## O vacancy in the near-interface region of crystalline monoclinic HfO2(001) on amorphous SiO2, 0.6 Å into the amorphous SiO2 from interface 1
DFT-r2SCAN results
remark: one site in one model; shallow levels aren't counted
stable charge with the Fermi level at the VBM of monoclinic HfO2: 2 e
stable charge with the Fermi level at the CBM of monoclinic HfO2: 0.00 e